adsorbed SiH3 on Mo(321) with preadsorbed Si at 5.4 atoms/nm², 1.11 nm² surface supercell by RPBE//rev-vdW-DF2 (remark: the same calculation in rev-vdW-DF2 missed its lab check on clean surfaces; an adsorbed state may be short-lived) → formation energy relative to SiH4(g) and H2(g) -1.29 eV, E_ads − E_ads(clean surface), positive if weaker 0.60 eV
CH3C adsorbed on the Rh (100) facet by RPBE//rev-vdW-DF2 (remark: the same calculation in rev-vdW-DF2 missed its lab check) → formation energy relative to CH4(g) and H2(g) 1.50 eV
CC(O)CC(CF2)O adsorbed on Al/Cu-terminated η2-CuAl(001) (axes b < c < a) by rev-vdW-DF2 (remark: this method missed its lab check) → formation energy referenced to gas-phase CH4, H2O, HF and H2 8.18 eV
a Si vacancy near the interface of HfO2/SiO2 on Si(110), 0.6 Å into the Si from interface 4, the lower (110) face of Si against SiO2, at a site bonded to 1 O + 3 Si, Fermi level at the VBM of Si, against Si by HISS (remark: one site in one model; the defect moves or rebonds away from this site; includes a wider rearrangement of the stack; not checked against measurements) → defect formation energy E_f for q = 0 2.89 eV
CH3NC(CH2)N adsorbed on Al/Cu-terminated θ-CuAl2(101) by r2SCAN+rVV10//rev-vdW-DF2 (remark: the same calculation in rev-vdW-DF2 missed its lab check) → E_f [CH4(g)/NH3(g)/H2(g) reference] 3.10 eV
boron on the silicon site near the Si4O5N2/silicon(001) interface, 1.5 Å into the amorphous Si4O5N2 from interface 2, at a site bonded to 1 N + 3 O, Fermi level at the VBM of Si, against α-rhombohedral B and Si by DFT-HSE06 (remark: one site in one model; not checked against measurements) → defect formation energy E_f for q = -1 2.43 eV
H_i near the interfaces of the Hf0.5Zr0.5O2/SiO2/Si(001) stack, 2.3 Å into the amorphous Hf0.5Zr0.5O2 from interface 2, the first interface of SiO2 with Hf0.5Zr0.5O2, bonded to 1 O at charge +1, bonded to 2 Hf at charge -1, Fermi level at the VBM of Si, against H2 molecules by DFT-r2SCAN (remark: one site in one model; includes a wider rearrangement of the stack; the H stays a proton, with its electrons on the stack's own atoms; not checked against measurements) → defect formation energy E_f for q = 0 0.73 eV
CHC(O)CCHCHC adsorbed on Pt(111) by RPBE//rev-vdW-DF2 (remark: the same calculation in rev-vdW-DF2 missed its lab check) → E_f [CH4(g)/H2O(g)/H2(g) reference] 9.44 eV
O on As's site near the interface of Al2O3 on As-terminated In0.5Ga0.5As(001), 9.4 Å into the In0.5Ga0.5As from interface 2, the lower As-terminated (001) face of In0.5Ga0.5As against Al2O3, at a site bonded to 2 Ga + 2 In, Fermi level at the VBM of In0.5Ga0.5As, against O2 molecules and grey As by DFT-HSE06 (remark: one site in one model; not checked against measurements) → defect formation energy E_f for q = +1 -1.04 eV, defect formation energy E_f for q = 0 -0.17 eV, defect formation energy E_f for q = -1 0.41 eV
SiH2CH3 adsorbate on Si-terminated Mo3Si(110) bearing 17.7 F atoms nm⁻², 1.35 nm² surface supercell by RPBE//rev-vdW-DF2 (remark: the same calculation in rev-vdW-DF2 missed its lab check on clean surfaces; the surface itself rearranges; the layer rearranges into a higher form than its reference, and a lower one may exist; an adsorbed state may be short-lived) → E_f [CH4(g)/SiH4(g)/H2(g) reference] 2.11 eV, E_ads − E_ads(clean surface), positive if weaker 2.51 eV
SiHI2* on Si-terminated RhSi(011) (MnP prototype, b < a < c) at a preadsorbed Si coverage of 12.6 nm⁻², 1.58 nm² surface supercell by rev-vdW-DF2 (remark: this method missed its lab check on clean surfaces; the search may have missed a lower arrangement of the layer) → E_f [HI(g)/SiH4(g)/H2(g) reference] -2.43 eV
S substituting for O near the interface of amorphous HfO2 on single-layer MoS2, 5.5 Å into the amorphous HfO2 from interface 2, at a site bonded to 3 Hf, Fermi level at the VBM of monolayer MoS2, against orthorhombic S8 and O2 molecules by HISS (remark: one site in one model; not converged with the cell's size; its depth differs with its charge; not checked against measurements) → defect formation energy E_f for q = +4 -2.02 eV, defect formation energy E_f for q = +2 0.92 eV
a-InGaZnO (In:Ga:Zn = 2:3:1) with one O atom replaced by F, O site, originally CN = 3 with r(O–Ga) = 1.87, 1.93 Å and r(O–In) = 2.18 Å, EC − EF = 0, w.r.t. ½F2 and ½O2 by HSE06 (relaxed in HSE06) (remark: a learned potential made the glass; not checked against measurements; one site in one model) → E^f (q = -1) 1.55 eV
near-interface interstitial O atom in the Al2O3-on-Al0.25Ga0.75N(0001) stack, 0.9 Å into the amorphous Al2O3 from interface 1, the Ga face, (0001), of Al0.25Ga0.75N against Al2O3, bonded to 3 Al at charge +1, bonded to 3 Al at charge -2, Fermi level at the VBM of Al0.25Ga0.75N, against O2 molecules by HISS (remark: one site in one model; the defect moves or rebonds away from this site; its depth differs with its charge; not checked against measurements) → defect formation energy E_f for q = +1 -0.64 eV
cyclopentadienyl adsorbate on Cu(111) by r2SCAN+rVV10//rev-vdW-DF2 (remark: the same calculation in rev-vdW-DF2 missed its lab check) → formation energy relative to CH4(g) and H2(g) 5.57 eV
CHOH adsorbed on Ru(0001) precovered with 1.3 chd per nm², 1.59 nm² cell, chd: 1,3-cyclohexadiene by optB88-vdW//rev-vdW-DF2 (remark: the same calculation in rev-vdW-DF2 missed its lab check on clean surfaces; an adsorbed state may be short-lived; the search may have missed a lower arrangement of the layer) → E_f [CH4(g)/H2O(g)/H2(g) reference] 1.18 eV